DFT results

[DFT (r2SCAN)] Sr2Mg3In2 (space group No. 12): density of states at the Fermi level = 0.50 per eV per atom
[DFT (r2SCAN)] HfZrZn2In (space group Amm2): density of states at the Fermi level = 0.41 per eV per atom
[DFT (r2SCAN)] Y2Cu3In5 (space group No. 72): 5p-projected electron count per In site in the occupied bands = 2.4, In 5p-band center vs. EF (occupied states) = -2.97 eV
[DFT (r2SCAN)] Ta2BeP (space group P21/m): 5d-projected electron count per Ta site in the occupied bands = 4.2, Ta 5d-band center vs. EF (occupied states) = -3.32 eV, 3p-projected electron count per P site in the occupied bands = 3.4, P 3p-band center vs. EF (occupied states) = -6.25 eV
[r2SCAN+rVV10] Tl2BaPuBr8 (space group No. 10): distance between the nearest plutonium and bromine atoms = 2.74 Å, distance between the nearest thallium and bromine atoms = 3.17 Å, distance between the nearest barium and bromine atoms = 3.24 Å
[DFT (r2SCAN)] MgRh2CuB (space group No. 123): small-sphere absorption in water over the 400–700 nm range = 16 μm²/μm³, small-sphere absorption in water over the 700–1350 nm range = 4.8 μm²/μm³
[DFT (r2SCAN)] Cs3MnH5 (space group No. 140): elastic constant C11 = 20.3 GPa, elastic constant C12 = 7.2 GPa, elastic constant C13 = 8.2 GPa, elastic constant C33 = 25.4 GPa, elastic constant C44 = 9.7 GPa, elastic constant C66 = 9.1 GPa
[DFT (r2SCAN)] Ca3Zn2Ge4 (space group No. 12): average net Bader charge per Ca atom = 1.36 e, average net Bader charge per Zn atom = 0.03 e, average net Bader charge per Ge atom = -1.04 e